GGA-PBEsol run on NbHf2C2N (P3m1) finished: enthalpy of formation = -1.19 eV atom⁻¹
GFN1-xTB (tight binding) run on AlB5N6 (P-62m) finished: average volume per atom = 10.2 Å³ per atom
MACE-MPA-0 (machine-learned potential) run on ZrMo3N4 (P2/m) (remark: without LO-TO splitting) finished: maximum zone-center phonon frequency (no LO-TO splitting) = 586 1/cm
PET-MAD-S 1.6 (machine-learned potential) run on CuZr (Cmcm) finished: total energy with respect to the Cm structure = 6.95 meV/atom
PW91 run on AuIn (Cmmm), at 4.5 GPa finished: calculated band gap E_g = 0.00 eV [observed: AuIn (phase not stated) at ambient pressure: band gap 0 eV (a metal, no gap)]
rev-vdW-DF2 run on PdSeS (Pca21), +2% biaxial strain in the (001) plane (remark: doubtful) finished: near-Fermi-level density of states (DOS, window half-width ≈ 0.4 eV) = 0.314 states/eV per atom
LAK run on BaPbHf2O6 (P4/mmm) finished: electron effective mass = 0.69 m_e
rSCAN run on CaSiO3 (R-3c) finished: enthalpy of formation = -3.13 eV atom⁻¹ [observed: CaSiO3 (wollastonite, P-1): formation enthalpy -1630 kJ/mol (298 K, derived from reaction equilibria, phase equilibrium experiments)]